{"compound": "Ga in place of Ti at the head-to-tail 90° domain wall on (101) in tetragonal PbTiO3", "system": "charge -1, defect at (0.5, 0.5, 0.5) of the non-polar parent's cell, one defect per 89 Å² of wall", "method": "r2SCAN+rVV10", "remark": "not checked against measurements; the periodic cell distorts the wall's potential step; uncorrected for its images' field, which can attract the wall; a lower bound", "overall energy barrier for the domain wall to pass the defect, easier direction [eV]": 0.123, "overall migration barrier of the domain wall past the defect in the harder direction [eV]": 0.124}